Calculated properties

Crystal	Symmetry	Case	Theory	Remark	Result	measured
Ag2MgGeSe4	I-4	-	DFT-PBEsol	without LO-TO splitting	highest optical phonon frequency at Γ 274 cm⁻¹	-
AlFe2Hf	P4/mmm	neutral antisite hafnium on the aluminum sublattice (Hf_Al), 32-atom cell	DFT-PBEsol	doubtful: two programs disagree under PBEsol	net spin magnetic moment per cell 3.959 μ_B	-
NbWMo6	P4/mmm	neutral Mo vacancy (site 3 of 3), 32-atom cell	DFT-r2SCAN	-	average nearest-neighbor outward relaxation at the defect site -0.029 angstrom; greatest distance moved by any host atom 0.073 angstrom	-
2H-AlAgO2	-	substitutional lithium on the aluminum site (Li_Al), 1 in 8	DFT-PBEsol	doubtful: the moment doesn't fit the electron count, so bands are partly filled on this k-mesh	net spin magnetic moment per cell 1.77 μ_B; largest local magnetic moment (spin contribution) 0.123 μ_B	-
MnP-type PdSi	-	substitutional tin on the silicon site (Sn_Si), 1 in 16	DFT-r2SCAN	-	density of states within about 0.4 eV of the Fermi energy 0.265 states/eV per atom	-
MoNbTaP3	Cm	(010)-oriented surface, 9.8 Å film	r²SCAN+SOC	-	electron work function 4.26 eV	-
CoC4N2H4Cl2	Cmmm	2D slab, 1 layer	DFT-r2SCAN	-	net spin moment 0.23 Bohr magnetons per atom	-
ReAgKCl6	P312	-	DFT-HSE06	-	net spin moment 0.33 Bohr magnetons per atom	-
Ni4Pt4Mn	I4/mmm	-	SevenNet-0 (machine-learned potential)	-	V/N 13.3 Å3/atom	-
TlDy	Pm-3m	-	HSEsol	-	net spin moment 2.48 Bohr magnetons per atom	-
MgPtPd4	Cmmm	neutral Pd vacancy (site 1 of 2), 36-atom cell	DFT-r2SCAN	-	average nearest-neighbor outward relaxation at the defect site -0.034 angstrom; greatest distance moved by any host atom 0.089 angstrom	-
Zn2Ta3N	P4132	substitutional hafnium on the tantalum site (Hf_Ta), 1 in 12	r²SCAN+SOC	-	substitution energy -0.20 eV	-
Ag2MgSiS4	I-42m	substitutional gallium on the silicon site (Ga_Si), 1 in 4	MACE-MPA-0 (machine-learned potential)	-	substitution energy 0.24 eV	-
CrTi2N3	C2/m	substitutional bismuth on the titanium site (Bi_Ti) (site 2 of 3), 12.5% Bi	PBEsol+DMFT	-	maximum long-time d-shell magnetic moment in the paramagnetic phase 2.415 μ_B; largest instantaneous d-shell moment m_inst 2.776 μ_B	-
Sn4AgPd2	R-3m	substitutional antimony on the tin site (Sb_Sn) (10-fold site), 1 in 16	HSE12	-	density of states within about 0.4 eV of the Fermi energy 0.312 states/eV per atom	-
Ti4Nb4Ir	I4/mmm	(100) surface, 9.6 Å film	DFT-PBEsol	-	density of states within about 0.2 eV of the Fermi energy 1.171 states/eV per atom	-
Ni4Cu3Zn	I4/mmm	-	DFT-HSE06	doubtful	density of states within about 0.2 eV of the Fermi energy 0.291 states/eV per atom	-
GaNiFeNb	F-43m	neutral antisite niobium on the iron sublattice (Nb_Fe), 32-atom cell, from the pure elements	DFT-PBEsol	doubtful	E_f 1.63 eV	-
Pd9Ta2Mg	P4/mmm	substitutional molybdenum on the tantalum site (Mo_Ta), 1 in 8	DFT-PBEsol	-	substitution energy 2.11 eV	-
c-BP	-	substitutional cadmium on the boron site (Cd_B), 1 in 27	DSH	-	calculated widest band gap in the vicinity of the Fermi level 1.044 eV; calculated highest occupied to lowest unoccupied eigenvalue gap 0.000 eV	undoped BP (zinc blende, F-43m): band gap = 2.0 eV
In2V3TiC2	P3m1	substitutional zirconium on the titanium site (Zr_Ti), 1 in 4	DFT-r2SCAN	-	density of states within about 0.4 eV of the Fermi energy 0.593 states/eV per atom	-
LuYO3	R3c	(11-20)-oriented surface, 8.5 Å film	DFT-HSE06	-	calculated bandgap 4.63 eV	-
Ti5SiCN3	Imm2	-	DFT-PBEsol	-	transverse elastic wave velocity in the polycrystal 4.816 km s⁻¹; elastic-constant Debye temperature TD 725.2 K	-
Pt3Co	P4/mmm	(110)-oriented surface, 3.8 Å film	PBEsol+DMFT	-	maximum long-time d-shell magnetic moment in the paramagnetic phase 1.879 μ_B; largest instantaneous d-shell moment m_inst 2.023 μ_B	-